First-principles data

Q: What does r2SCAN meta-GGA give for an O atom (bonded to 2 In and 2 Zn; 2.59 Å from the defect) at interstitial H (charge +1; as a hydroxyl; nearest metals Zn at 2.3 Å, In at 2.7 Å, Zn at 2.8 Å, In at 2.9 Å and Zn at 3.0 Å) in In-Zn-O in the amorphous phase (In:Zn at. ratio 1:2) (remark: not checked against measurements; a learned potential made the glass; includes a lasting rearrangement of the glass; without the cell's charged background, about 0.2 eV higher per unit of positive charge; with the core hole its sign may differ)?
A: The ΔEB(O 1s, initial state) with respect to the pristine-film O average is -0.23 eV and the initial-state ΔBE(O 1s) vs. the same atom without the defect is -0.14 eV.

Q: What does r2SCAN meta-GGA give for an O atom (bonded to 2 In and 1 Zn; to 3 In and 1 Zn without the defect; 3.21 Å from the defect) at an O vacancy with one H 2.8 Å away (charge -1; as H on metal; the missing O was bonded to 2 In and 1 Zn; the metals nearest to the vacant site are In at 1.8 Å, Zn at 1.9 Å, In at 2.5 Å, Zn at 2.7 Å and In at 3.6 Å) in In-Zn-O in the amorphous phase (In:Zn at. ratio 5:1) (remark: not checked against measurements; a learned potential made the glass; it may ionize in a larger cell; metals trap two of the electrons, and in HSE06 such forms are almost never as stable as charge +1; without the cell's charged background, about 0.2 eV higher per unit of positive charge; with the core hole its sign may differ)?
A: The ΔEB(O 1s, initial state) with respect to the pristine-film O average is -0.41 eV and the initial-state ΔBE(O 1s) vs. the same atom without the defect is -0.23 eV.